the reaction NH2NH* → NH2* + NH* on Rh(211) by rev-vdW-DF2 -> N-N distance in the transition state (breaking bond) 2.06 Å, magnitude of the transition state's imaginary frequency (rigid slab) 329 cm-1, net Bader charge on the adsorbate in the transition state -0.46 e, zero-point correction to the forward barrier -0.13 eV
N2H4* → 2 NH2* on Cp-precovered Mo(110) (2.3 Cp/nm²), 1.75 nm² of surface per periodic cell by rev-vdW-DF2 -> N-N distance in the transition state (breaking bond) 1.73 Å, magnitude of the transition state's imaginary frequency (rigid slab) 598 cm-1, net Bader charge on the adsorbate in the transition state -0.23 e, zero-point correction to the forward barrier -0.09 eV